{"compound": "rhombohedral Na3SbTe3", "space_group": "R3m, #160", "method": "GGA-PBEsol", "formation energy [eV/atom]": -0.6}
{"compound": "TiNb5", "space_group": "Cmmm", "system": "at 5 GPa", "method": "r²SCAN+SOC", "density of states within about 0.2 eV of the Fermi level [states/eV per atom]": 1.431}
{"compound": "ScAu2NiB", "space_group": "P4/mmm", "method": "GGA-PBEsol", "remark": "without LO-TO splitting", "highest zone-center phonon [cm-1]": 530}
{"compound": "tetragonal B2NP", "space_group": "I-42d, #122", "system": "at 6 GPa", "method": "r²SCAN", "remark": "without LO-TO splitting", "highest zone-center phonon [cm-1]": 953}
{"compound": "Rb2Mg3GeP4", "space_group": "C222", "method": "rSCAN", "calculated band gap [eV]": 1.2}
{"compound": "trigonal Cd4Hg2STe5", "space_group": "P3m1, #156", "system": "+2% biaxial strain in the (0001) plane", "method": "r²SCAN", "remark": "without LO-TO splitting", "highest zone-center phonon [cm-1]": 262}
{"compound": "orthorhombic Cu2In", "space_group": "Cmcm, #63", "system": "at 4 GPa", "method": "GGA-PBEsol", "density of states within about 0.2 eV of the Fermi level [states/eV per atom]": 0.276}
{"compound": "cubic CuAl", "space_group": "Pm-3m, #221", "system": "+0.8% biaxial strain in the (001) plane", "method": "BEEF-vdW", "remark": "doubtful: the k-mesh, or the interpolation on it, may be too coarse", "energy relative to the unstrained cell [meV/atom]": -1.991, "mean in-plane stress, positive in tension [GPa]": -2.726}
{"compound": "orthorhombic Ga4PAsSb2", "space_group": "Pmm2, #25", "method": "MS1", "volume [Å³/atom]": 25}
{"compound": "rhombohedral CaLa2Ir", "space_group": "R-3m, #166", "method": "HSE", "elastic constant C13 [GPa]": 11.71, "elastic constant C33 [GPa]": 34.33, "elastic constant C44 [GPa]": 6.66, "Poisson's ratio (Hill average)": 0.304, "longitudinal speed of sound in a polycrystal [km/s]": 2.706, "transverse speed of sound in a polycrystal [km/s]": 1.435}
{"compound": "tetragonal Sr3Sc2O6", "space_group": "I4/mmm, #139", "system": "+1.2% biaxial strain in the (001) plane", "method": "GGA-PBEsol", "lowest optical phonon at the zone centre (negative if imaginary) [cm⁻¹]": 54.89, "mean electronic relative permittivity": 4.082, "long-wavelength refractive index (mean over directions)": 2.020, "birefringence (extraordinary less ordinary index)": -0.008}
{"compound": "rhombohedral KNbO3", "space_group": "R3m", "system": "-2% biaxial strain in the (11-20) plane", "method": "r²SCAN", "lattice constant c [Å]": 6.845, "density [g/cm³]": 4.715, "mean distance to the nearest neighbour [Å]": 2.062, "shortest distance from O to its first shell of neighbours [Å]": 1.884, "longest distance from O to its first shell of neighbours [Å]": 2.133, "strain normal to the (11-20) plane [%]": 1.452, "experiment": "unstrained KNbO3 (rhombic, Amm2): density 4.64 g/cm³"}